Calculated properties

At the AK13 level, N substituting for P (site 3 of 5) in In4Al2P5As (Cm) (1 in 15) shows a computed largest energy gap near the Fermi level of 1.747 eV and a computed HOMO-LUMO gap of 1.747 eV.
According to PBEsol+U, a (111) slab of cesium manganese bromide Cs2MnBr6 (Fm-3m) (slab thickness = 12.2 Å) (remark: doubtful: it includes the strain energy of another functional's geometry) has a γ_surf of 0.07 J/m^2.
At the r²SCAN level, CSi12Sn3 (Fmm2) shows an E_f of 0.18 eV/atom.
At the r2SCAN+SOC level, intermetallic Ag3Al (P-6m2) shows an E_f of -0.04 eV/atom.
According to r²SCAN, a (110) slab of calcium lead hydride Ca3PbH2 (Cmcm) (slab thickness = 13.9 Å) has an electron affinity χ of 2.73 eV.
At the PBEsol level, a (110) slab of intermetallic Sc2PdAg (Fm-3m) (slab thickness = 9.4 Å) shows a γ_surf of 1.28 J/m^2.
At the HSE06 level, a (10-10) thin film of intermetallic Ca3Mg3In2Ga (~14 Å thick, indexed on the ordered crystal's axes) (remark: doubtful) shows a WF of 3.20 eV.
According to PBEsol, V_{Hf}× (next to 4 Ag, 2 Cu and 8 Hf) in intermetallic Hf2AgCu (P4mm) (32-site supercell) has a density of states within about 0.4 eV of the Fermi energy of 0.593 states/eV per atom.
At the SevenNet-l3i5+D3(BJ) (machine-learned potential) level, Cd3S3SeZn (Cm) shows a minimum optical phonon frequency ω_min at the Γ point (imaginary modes negative) of 31.02 cm^-1.
At the HISS level, a sheet of YHBrI (P63mc) (2 layers) shows a computed VBM–CBM gap of 4.60 eV.
According to BEEF-vdW, intermetallic Ti2CdAu (P2_1/m) has a density of states within about 0.4 eV of the Fermi energy of 0.819 states/eV per atom.
According to TM, Sn_{i}× in Hf2S5Sn2Te3 (Cm) (36-site supercell) has a density of states within about 0.4 eV of the Fermi energy of 0.215 states/eV per atom.
According to rev-vdW-DF2, As3SbSe8 (Cm) (remark: doubtful) has an electron band mass of 0.27 mₑ.
At the PBEsol level, Bi_{Pb} in strontium lead telluride SrPb2Te3 (C2/m) (1/10 substitution) (remark: doubtful) shows a substitution energy of 1.02 eV.
According to optB88-vdW, Al_{Ge} in ordered Hf2Sn0.5Ge0.5 (P4/mcc) (25% Al doping) has a density of states within about 0.4 eV of the Fermi energy of 0.523 states/eV per atom.
At the PET-OMat-S (machine-learned potential) level, the (110) surface of Sn (Pa-3) (8.5 Å film) (remark: doubtful: the cells may differ in a second way, such as a distortion that only some of them made, so their differences needn't come from the stated change) shows a γ_surf of 0.30 J/m^2. When Sn (phase not stated) is measured, the mean surface energy is 0.685 J/m² (at high temperature, zero creep).